β-Si3N4 in P63/m, interstitial H next to interstitial H, charge 0, C3h symmetry, atom: the other of the defect's two H, with 1 H as neighbours | DFT (r2SCAN) | Einstein wavenumber ν̃_E in the stiffest direction with the remaining atoms held fixed: 3160 1/cm | Einstein wavenumber along the intermediate principal axis (all other atoms fixed): 578 1/cm | lowest vibrational wavenumber from the single-atom partial Hessian (all other atoms frozen): 573 1/cm
gas-phase reaction AsH2(tBu) + NH3 → AsH2(NH2) + isobutane | ωB97M(2)//PBE0-D3(BJ) (remark: not checked against measurements) | enthalpy of reaction at 298 K: 16.5 kJ mol⁻¹
clean (100)-oriented TiN surface, reaction Ru(EtCp)(dmpd) → Ru(dmpd)* + EtCp* (Ru(EtCp)(dmpd) = (2,4-dimethylpentadienyl)(ethylcyclopentadienyl)ruthenium) at a full inhibitor layer of aniline (bound by aniline → C6H6N* + ½ H2; 4.5 per nm²), slab cell with a surface area of 1.78 nm² | rev-vdW-DF2//r²SCAN+rVV10 (remark: not checked against measurements; a structure isn't fully relaxed; a surface atom is drawn up, over an unknown barrier; from a constrained structure, not a true saddle; its electronic state is in doubt) | energy of the transition state with respect to the separated reactants: 5.30 eV | barrier height measured from the adsorbed state: 5.78 eV | shift of the transition-state energy by the inhibitor, inhibited less uninhibited surface, each at its best site: 4.68 eV
Pca2₁ ZrO2 with 12.5% Sn on the cation sites, σ = 0, single SQS configuration, Zr28Sn4O64 | r²SCAN+rVV10 | cell volume per cation: 33.94 Å3 | mean polar displacement of the anions from their fluorite sites: 0.265 Å